First-principles data

* (101)-oriented Mn$_{2}$FeAl$_{3}$ surface in #123, 10.8 Å film: PBEsol mean nearest-neighbour distance 2.475 Å, slab thickness between the outermost nuclei 9.869 Å, minimum atomic pair distance r$_{min}$ 2.396 Å
* W3Te4 in R-3, (0001) surface, 7.8 Å film: r2SCAN mean nearest-neighbour distance 2.670 Å, slab thickness between the outermost nuclei 6.795 Å, minimum atomic pair distance r$_{min}$ 2.555 Å
* (010)-oriented Ba$_{2}$HgAsSb surface in #11, 14.1 Å film: HSE06 mean nearest-neighbour distance 2.829 Å, slab thickness between the outermost nuclei 12.22 Å, minimum atomic pair distance r$_{min}$ 2.440 Å
* (11$\bar{2}$0)-oriented Pt$_{2}$ZnGe$_{2}$ surface in #164, 8.6 Å film: r2SCAN mean nearest-neighbour distance 2.531 Å, slab thickness between the outermost nuclei 6.703 Å, minimum atomic pair distance r$_{min}$ 2.480 Å
* (110)-oriented Hf$_{2}$Au$_{3}$Cu surface in #99, 4.9 Å film: r2SCAN mean nearest-neighbour distance 2.766 Å, slab thickness between the outermost nuclei 2.660 Å, minimum atomic pair distance r$_{min}$ 2.698 Å
* Ti3Mo2Pt in Cmmm, (010) surface, 6.6 Å film: r2SCAN mean nearest-neighbour distance 2.653 Å, slab thickness between the outermost nuclei 4.492 Å, minimum atomic pair distance r$_{min}$ 2.632 Å
* BaYb2NiO5, (100) film, about 7 Å thick, with Pt for the outermost Ni: PBEsol mean nearest-neighbour distance 2.133 Å, geometric thickness (center to center of the outermost atoms) 6.266 Å, nearest-neighbour distance from a substitution site to the rest of the slab 2.050 Å
* α-TiCl$_{3}$ in #148, free-standing 2D crystal, 2 layers: rev-vdW-DF2 mean nearest-neighbour distance 2.413 Å, geometric thickness (center to center of the outermost atoms) 8.691 Å, mean interlayer distance 5.874 Å
* (110)-oriented BaAu$_{2}$Si surface in #141, 3.8 Å film: r2SCAN mean nearest-neighbour distance 2.598 Å, slab thickness between the outermost nuclei 2.439 Å, minimum atomic pair distance r$_{min}$ 2.389 Å
* (110)-oriented Y$_{4}$ScSe$_{4}$ surface in #87, 12.3 Å film: r2SCAN mean nearest-neighbour distance 2.766 Å, slab thickness between the outermost nuclei 11.26 Å, minimum atomic pair distance r$_{min}$ 2.715 Å
* (001)-oriented FePt$_{2}$ surface in #139, 22.6 Å film: PBEsol mean nearest-neighbour distance 2.611 Å, slab thickness between the outermost nuclei 20.44 Å, minimum atomic pair distance r$_{min}$ 2.584 Å
* (110)-oriented Nb$_{2}$VW surface in #225, 6.7 Å film: r2SCAN mean nearest-neighbour distance 2.726 Å, slab thickness between the outermost nuclei 4.515 Å, minimum atomic pair distance r$_{min}$ 2.684 Å
* (11$\bar{2}$0)-oriented PtAu$_{3}$ surface in #187, 5.6 Å film: r2SCAN mean nearest-neighbour distance 2.676 Å, slab thickness between the outermost nuclei 4.039 Å, minimum atomic pair distance r$_{min}$ 2.657 Å
* KNa$_{2}$P, (110)-oriented slab, about 8 Å thick (on the ordered crystal's own axes), with Li for the outermost Na: PBEsol mean nearest-neighbour distance 2.878 Å, geometric thickness (center to center of the outermost atoms) 5.602 Å, nearest-neighbour distance from a substitution site to the rest of the slab 2.837 Å
* (110)-oriented Co$_{4}$ZnAl$_{5}$ surface in #123, 6.0 Å film: r2SCAN mean nearest-neighbour distance 2.434 Å, slab thickness between the outermost nuclei 4.406 Å, minimum atomic pair distance r$_{min}$ 2.359 Å
* (001)-oriented Mg$_{5}$In$_{6}$Al surface in #71, 20.4 Å film: r2SCAN mean nearest-neighbour distance 3.111 Å, slab thickness between the outermost nuclei 18.21 Å, minimum atomic pair distance r$_{min}$ 3.066 Å
* (100)-oriented Sr$_{4}$Sb$_{2}$O surface in #107, 4.9 Å film: r2SCAN mean nearest-neighbour distance 2.767 Å, slab thickness between the outermost nuclei 4.595 Å, minimum atomic pair distance r$_{min}$ 2.385 Å
* (110)-oriented Cs$_{3}$Au$_{2}$Br surface in #123, 8.9 Å film: HSE06 mean nearest-neighbour distance 3.734 Å, slab thickness between the outermost nuclei 6.138 Å, minimum atomic pair distance r$_{min}$ 3.707 Å
* (100)-oriented Li$_{2}$CdSiS$_{4}$ surface in #82, 8.4 Å film: HSE06 mean nearest-neighbour distance 2.225 Å, slab thickness between the outermost nuclei 8.293 Å, minimum atomic pair distance r$_{min}$ 2.092 Å
* (100)-oriented BaAg$_{3}$Sb$_{2}$ surface in #12, 7.9 Å film: r2SCAN mean nearest-neighbour distance 2.871 Å, slab thickness between the outermost nuclei 6.263 Å, minimum atomic pair distance r$_{min}$ 2.721 Å
* YMnSiN, (100)-oriented slab, about 7 Å thick (on the ordered crystal's own axes), with Ni for the outermost Mn: PBEsol mean nearest-neighbour distance 2.024 Å, geometric thickness (center to center of the outermost atoms) 5.673 Å, nearest-neighbour distance from a substitution site to the rest of the slab 2.240 Å
* (101)-oriented MoFe$_{2}$Pt$_{3}$ surface in #123, 10.5 Å film: r2SCAN mean nearest-neighbour distance 2.588 Å, slab thickness between the outermost nuclei 9.653 Å, minimum atomic pair distance r$_{min}$ 2.444 Å
* (11$\bar{2}$0)-oriented Ag$_{4}$CuIn surface in #156, 7.3 Å film: r2SCAN mean nearest-neighbour distance 2.698 Å, slab thickness between the outermost nuclei 6.638 Å, minimum atomic pair distance r$_{min}$ 2.440 Å
* (10$\bar{1}$0)-oriented HfCrP surface in #189, 22.7 Å film: PBEsol mean nearest-neighbour distance 2.459 Å, slab thickness between the outermost nuclei 21.43 Å, minimum atomic pair distance r$_{min}$ 2.325 Å
* (100)-oriented HoMn$_{2}$Si$_{2}$ surface in #139, 3.8 Å film: PBEsol mean nearest-neighbour distance 2.452 Å, slab thickness between the outermost nuclei 2.400 Å, minimum atomic pair distance r$_{min}$ 2.336 Å
* Ti2Ga5 in P4/mbm, (100) surface, 9.0 Å film: r2SCAN mean nearest-neighbour distance 2.633 Å, slab thickness between the outermost nuclei 8.134 Å, minimum atomic pair distance r$_{min}$ 2.459 Å
* (110)-oriented MgZrCo$_{2}$ surface in #225, 8.6 Å film: r2SCAN mean nearest-neighbour distance 2.541 Å, slab thickness between the outermost nuclei 6.981 Å, minimum atomic pair distance r$_{min}$ 2.479 Å
* RhPt$_{4}$, (110)-oriented slab, about 9 Å thick ({210} on the underlying cubic axes), with Co for the outermost Pt: PBEsol mean nearest-neighbour distance 2.546 Å, geometric thickness (center to center of the outermost atoms) 7.161 Å, nearest-neighbour distance from a substitution site to the rest of the slab 2.466 Å
* (010)-oriented Sn$_{6}$S$_{2}$SeTe$_{3}$ surface in #12, 6.4 Å film: r2SCAN mean nearest-neighbour distance 2.853 Å, slab thickness between the outermost nuclei 4.466 Å, minimum atomic pair distance r$_{min}$ 2.626 Å
* Sr2OTe in Cmcm, (110) surface, 16.2 Å film: HSE06 mean nearest-neighbour distance 2.557 Å, slab thickness between the outermost nuclei 15.46 Å, minimum atomic pair distance r$_{min}$ 2.221 Å
* (110)-oriented BaCaZn surface in #123, 5.5 Å film: r2SCAN mean nearest-neighbour distance 3.162 Å, slab thickness between the outermost nuclei 3.267 Å, minimum atomic pair distance r$_{min}$ 3.007 Å
* (010)-oriented monoclinic Pt$_{3}$Si surface, 7.8 Å film: r2SCAN mean nearest-neighbour distance 2.347 Å, slab thickness between the outermost nuclei 7.176 Å, minimum atomic pair distance r$_{min}$ 2.290 Å